Simulation summary

* diamond cubic silicon (space group Fd-3m, cubic), Li$_{i}$–Au$_{Si}$ center, charge 0, spin 1, about C3v symmetry, nucleus: Si with 4 Si at 2.33 to 2.35 Å, 6.11 Å from the atom with the most spin, mean of 3 alike: DD-PBE0 on HSE06 geometries (remark: the ground state is unsure; the isotropic part lacks core polarization) A$_{iso}$(²⁹Si) -5.93 MHz, ²⁹Si dipolar hyperfine coupling T (A∥ = a$_{iso}$ + 2T) -1.64 MHz
* 4H-silicon carbide, C$_{i}$–Mg$_{Si}$ center, 4H polytype, charge +1, spin 1/2, on the quasi-cubic site of Si, about Cs symmetry, nucleus: Si with 4 C at 1.88 to 1.91 Å, 2.39 Å from the atom with the most spin: DD-PBE0 on HSE06 geometries (remark: the isotropic part lacks core polarization) A$_{iso}$(²⁹Si) -58.0 MHz, ²⁹Si dipolar hyperfine coupling T (A∥ = a$_{iso}$ + 2T) -4.10 MHz